We ran HSEsol on GaAlAs2 in P3m1 and found that its calculated minimum direct energy gap is 1.733 eV.
We ran DFT (PBEsol) on the (010) Ge₃STe₂ surface in Cm, no. 8 (4.0 Å film) and found that its γ_surf is 0.28 J/m2.
We ran r2SCAN meta-GGA on Ni substituting for Co in fluorite-type CoSi2 in Fm-3m (1 in 8) (remark: doubtful: it includes the strain energy of another functional's geometry) and found that its substitutional energy is -0.15 eV.
We ran DFT (PBE) on P_Si (site 5 of 5) in SnSi₅C₆ in P3m1, no. 156 (1 in 15) and found that its substitutional energy is 2.17 eV.
We ran DFT-LDA on Co substituting for Cu in Cu3Sn in P63/mmc (8.33% Co) and found that its N(E) within ~0.4 eV of EF is 0.427 states/eV per atom and its spin polarization ratio near the Fermi energy is -8.56 %.
We ran PET-MAD-S 1.6 (machine-learned potential) on the (112̄0) Ga₂Al₃As₅ surface in R3m, no. 160 (4.1 Å film) and found that its γ_surf is 0.63 J/m2.
We ran rVV10 on Nb_Ta in TaWO₄ in P6̄m2, no. 187 (1 in 4) and found that its cell length a is 2.930 Å, its unit-cell parameter c is 9.821 Å, its mean distance between the dopant and its 6 nearest neighbours is 2.105 Å and its relative variation of the volume per atom is 0.116 %.
We ran DFT (PBEsol) on La₄Hf₃O₁₂ in R3̄, no. 148 and found that its ΔEf is -3.61 eV/atom.